Q: What does r2SCAN give for Zn₃Se₂Te [C222]?
A: The lattice constant a is 5.823 Å, the lattice constant b is 17.45 Å, the lattice constant c is 5.812 Å, the density is 5.419 g/cm³ and the mean distance to the nearest neighbour is 2.494 Å.